Within PBEsol, RuNi (space group P4/mmm, no. 123) (remark: without LO-TO splitting) is found to have a top optical phonon of 242 cm⁻¹.